Calculated properties

Compound, Symmetry, Method, Remark, Energy of mixing from Al2W5 and Al2Mo5 in the R-3m structure [meV/atom]
Al2MoW4, R-3m, rMS-RPBEl, doubtful: it includes the strain energy of another functional's geometry, -27.55